r²SCAN predicts that the (11-20) surface of Ru3Ir2Ni [P3m1] (6.7 Å film) has a mean NN distance of 2.519 angstrom, a height difference between the highest and lowest nuclei in the film of 5.201 angstrom and a shortest interatomic distance of 2.386 angstrom.
GGA-PBEsol gives BiIn (101) [P4/nmm] (slab thickness = 6.9 Å) a mean NN distance of 3.084 angstrom, a height difference between the highest and lowest nuclei in the film of 4.732 angstrom and a shortest interatomic distance of 3.023 angstrom.
r²SCAN predicts that PtScGe (001) [Pnma] (slab thickness = 14.8 Å) has a mean NN distance of 2.585 angstrom, a height difference between the highest and lowest nuclei in the film of 13.49 angstrom and a shortest interatomic distance of 2.460 angstrom.
r²SCAN gives AgPd₂La₃ (112̄0) [R3̄c] (slab thickness = 7.7 Å) a mean NN distance of 2.882 angstrom and a shortest interatomic distance of 2.799 angstrom.
GGA-PBEsol gives Ni₃Pd (101̄0) [R3̄m] (slab thickness = 5.2 Å) a mean NN distance of 2.409 angstrom, a height difference between the highest and lowest nuclei in the film of 4.641 angstrom and a shortest interatomic distance of 2.346 angstrom.
r²SCAN predicts that Ga₄Mn₂Y (101) [I4/mmm] (slab thickness = 4.0 Å) has a mean NN distance of 2.607 angstrom, a height difference between the highest and lowest nuclei in the film of 2.492 angstrom and a shortest interatomic distance of 2.466 angstrom.
HSE gives Sn₃K₂Te₅ (100) [C2/m] (slab thickness = 20.4 Å) a mean NN distance of 3.006 angstrom, a height difference between the highest and lowest nuclei in the film of 19.36 angstrom and a shortest interatomic distance of 2.733 angstrom.
HSE gives Zn₂GeTe₄ (101) [I4̄2m] (slab thickness = 21.3 Å) a mean NN distance of 2.601 angstrom, a height difference between the highest and lowest nuclei in the film of 20.54 angstrom and a shortest interatomic distance of 2.543 angstrom.